Calculated properties

HSE06 on r²SCAN+rVV10 geometries gives a parallel bilayer of MgCl2 on SnS2 in AbC AbC stacking (sites lettered from the bottom, anions in capitals, strained to a common lattice) (remark: not checked against measurements) a theoretical electronic band gap of 2.46 eV.
r²SCAN+rVV10 predicts that zinc blende AlN with C on 2.08% of the anion sites and O on 2.08% of the anion sites (supercell of Al48CN46O, σij = 0 for all components) (remark: the same calculation in HSE06 missed its lab check) has a theoretical electronic band gap (counting any defect levels) of 2.92 eV.
DD-PBE0 on r²SCAN+rVV10 geometries predicts that (Ba, Zr) co-substituted perovskite SrTiO3 (6 Ba on Sr sites and 6 Zr on Ti sites per 8 formula units) (single SQS, zero stress, space group Cm) (remark: not checked against measurements) has a theoretical electronic band gap of 4.60 eV.
r²SCAN+rVV10 predicts that zinc blende Al0.67Sc0.33N with Si on 4.17% of the cation sites and C on 4.17% of the anion sites (stress-free, one quasi-random Al30Sc16Si2C2N46 cell) (remark: the same calculation in HSE06 missed its lab check) has a theoretical electronic band gap (counting any defect levels) of 2.58 eV.
DD-PBE0 on r²SCAN+rVV10 geometries gives Ruddlesden-Popper Sr4Ti3O10 with 4 Pb for Sr in 2 formula units (lowest arrangement found, stress-free, space group P1) (remark: not checked against measurements; its symmetry isn't settled) a theoretical electronic band gap of 3.15 eV.
HSE06 on r²SCAN+rVV10 geometries gives a bilayer of boron phosphide on WSSe (Se-W-S from the bottom) in AbA Cb stacking (stacking sequence read from the bottom up, capital letters denote anions, lattice-matched by strain) (remark: not checked against measurements) a theoretical electronic band gap of 1.35 eV.
HSE06 on r²SCAN+rVV10 geometries predicts that cubic rocksalt (B1) ZnO with 4.17% manganese substitution on the cation sublattice (fully relaxed, single Zn46Mn2O48 SQS) (remark: this method missed its lab check) has a theoretical electronic band gap (counting any defect levels) of 1.63 eV.
HSE06 predicts that polar orthorhombic (Pca21) Hf0.75Zr0.25O2 with Si on 6.25% of the cation sites (fully relaxed, single Hf23Zr7Si2O64 SQS) (remark: not checked against measurements) has a theoretical electronic band gap (counting any defect levels) of 5.93 eV.
GGA-PBEsol predicts that polar orthorhombic (Pca21) HfO2 with Er on 6.25% of the cation sites and compensating vacancies on 1.56% of the O sites (0% biaxial strain relative to the polar phase's (001) plane, lowest-energy orientation for this phase, one Hf30Er2O63 SQS cell) (remark: not checked against measurements; 4f levels left out) has a theoretical electronic band gap (counting any defect levels) of 3.41 eV.
LDA predicts that ZB GaN containing 4.17% lithium and 4.17% phosphorus (cation basis) (fully relaxed, single Ga44Li2P2N48 SQS) (remark: the same calculation in HSE06 missed its lab check) has a theoretical electronic band gap (counting any defect levels) of 0.65 eV.
HSE06 on r²SCAN+rVV10 geometries predicts that wurtzite AlN with Mg on 16.7% of the cation sites and Si on 16.7% of the cation sites ((0001) film at -2% biaxial strain, one quasi-random Al32Mg8Si8N48 cell, uniform polarization reversal through the layered hexagonal structure) has a theoretical electronic band gap (at the transition state) of 4.31 eV.
HSE06 on r²SCAN+rVV10 geometries gives polar orthorhombic (Pca21) Hf0.5Zr0.5O2 with La on 3.12% of the cation sites and H on 1.56% of the anion sites (stress-free, one quasi-random Zr16Hf15LaO63H cell) (remark: not checked against measurements) a theoretical electronic band gap (counting any defect levels) of 5.63 eV.